1. LuMoO4Cl (space group P-1), holes: HSE06 with spin–orbit coupling Seebeck coefficient at 900 K and a carrier concentration of 1e+18 cm⁻³ 768 μV/K, Seebeck coefficient at 900 K and a carrier concentration of 1e+19 cm⁻³ 570 μV/K, Seebeck coefficient at 900 K and a carrier concentration of 1e+20 cm⁻³ 370 μV/K, Seebeck coefficient at 900 K and a carrier concentration of 1e+21 cm⁻³ 166 μV/K
2. Sr4BiNTe (space group I4mm): r2SCAN and r2SCAN+rVV10 static k value 17.5
3. SrNi₂Fe(PO₄)₃ (space group Imma): r2SCAN+U hull distance 0.0 meV per atom, mass per unit volume 4.06 g/cm^3
4. BiScSe₃ (space group P2₁/m), for T = 300 K: r2SCAN+rVV10 median heat-carrier speed in the least thermally conductive direction 1.0 km/s, median lifetime of heat-carrying phonons along the direction of lowest thermal conductivity 34 ps
5. BaBiMgF7 (space group P21/c), at 300 K: DFT-r2SCAN lattice thermal conductivity κL in the a direction 0.84 W m⁻¹ K⁻¹, κ_lat (b axis) 0.95 W m⁻¹ K⁻¹, lattice thermal conductivity along [001] 0.86 W m⁻¹ K⁻¹
6. La₃InS₆ (space group P2₁2₁2): DFT-r2SCAN highest longitudinal piezoelectric constant e 0.22 C/m2, maximum longitudinal piezoelectric strain constant 3.6 pC/N, largest shear component of the piezoelectric strain tensor 11.5 pC/N, absolute value of the hydrostatic piezoelectric modulus dh 0.0 pC/N, longitudinal g_max 21.5 mV m/N, (k_t²)_max 0.3 %
7. Ag2Se (space group Pnma), electrons: HSE06 with spin–orbit coupling Seebeck coefficient at 900 K and a carrier concentration of 1e+18 cm⁻³ -27 μV/K, Seebeck coefficient at 900 K and a carrier concentration of 1e+19 cm⁻³ -78 μV/K, Seebeck coefficient at 900 K and a carrier concentration of 1e+20 cm⁻³ -113 μV/K
8. Ag₂P₂O₅F₂ (space group C2/c): r2SCAN+rVV10 and r2SCAN Fröhlich α (electrons) 2.61, binding energy of the electron polaron 112 meV, polaron mass for electrons 0.83 mₑ, Fröhlich coupling constant α for holes 8.78, average LO phonon energy 41 meV